Calculated properties

- cesium neptunium copper sulfide CsNpCuS3 (space group Cmcm), +1% uniaxial strain along [010]: DFT-PBEsol electronic density of states near the Fermi level (within about 0.4 eV) 0.997 states/eV per atom, spin polarisation near the Fermi level 99.99 %, largest atomic spin magnetic moment 2.921 μB, E_strained − E_unstrained 0.291 meV atom⁻¹, uniaxial normal stress (compression negative) 0.408 GPa
- iridium oxide IrO2 (space group Pa-3): DFT-PBEsol electronic density of states near the Fermi level (within about 0.4 eV) 0.611 states/eV per atom
- CsVAs2Se7 (space group C2), on the lattice of CsVAs2S7: DFT-PBEsol electronic density of states near the Fermi level (within about 0.4 eV) 0.317 states/eV per atom
- C12H12Br4CuN2 (space group P-1): HSE06+D3(BJ) (remark: doubtful: a missing or small moment may come from starting with too little spin, or none) electronic density of states near the Fermi level (within about 0.4 eV) 0.071 states/eV per atom
- Ni2SSe (space group P42/mcm): WC electronic density of states near the Fermi level (within about 0.4 eV) 0.769 states/eV per atom, energy relative to the P-4m2 ordering -2.731 meV atom⁻¹
- rutile VO2 (space group P42/mnm): DFT-PBEsol electronic density of states near the Fermi level (within about 0.4 eV) 0.544 states/eV per atom, spin polarisation near the Fermi level 68.80 %, largest normal-mode wavenumber at the simulation cell's Brillouin-zone center 696.4 1/cm, largest atomic spin magnetic moment 0.861 μB
- Ti5In11 intermetallic (space group P4mm): DFT-PBEsol electronic density of states near the Fermi level (within about 0.4 eV) 0.573 states/eV per atom
- calcium palladium oxide CaPd4O8 (space group R-3m), on the lattice of BaPd4O8: DFT (LDA) electronic density of states near the Fermi level (within about 0.4 eV) 0.721 states/eV per atom
- titanium copper telluride Ti4CuTe8 (space group F-43m): DFT-PBEsol electronic density of states near the Fermi level (within about 0.4 eV) 0.710 states/eV per atom, Hill-averaged shear modulus GH 19.68 GPa, Young's modulus E in the Hill approximation 52.42 GPa, stiffness matrix element C11 78.23 GPa, stiffness matrix element C12 38.89 GPa, stiffness matrix element C44 19.68 GPa
- Sr3Fe2O4Br2 (space group I4/mmm): HSEsol (remark: doubtful: the run may have ended in a false, metastable or unconverged electronic or spin state) electronic density of states near the Fermi level (within about 0.4 eV) 0.076 states/eV per atom, spin polarisation near the Fermi level -99.94 %
- Ag2InSbSe4 (space group Fmmm): DFT-HSE06 electronic density of states near the Fermi level (within about 0.4 eV) 0.320 states/eV per atom
- Pt3TiTeSe7 (space group Cm), +1.6% biaxial strain in the (001) plane: HSE06+D3(BJ) electronic density of states near the Fermi level (within about 0.4 eV) 0.061 states/eV per atom